DFT results

r2SCAN on r2SCAN+rVV10 geometries run on amorphous HfO2 with 6.7 F per nm², surface Hf atom (bonded to 5 O and F, and to Ru of the adsorbate; 3.3 Å below the adsorbate-free surface's top heavy atom) beside intact adsorbed RuCp2, coverage 0.84 per nm² (remark: one small patch, and a learned potential made the glass; the surface is metastable, as it has a lower form) finished: ground-state Bader charge of Hf = 2.61 e, Bader charge of Hf with the core hole (hole charge included) = 2.69 e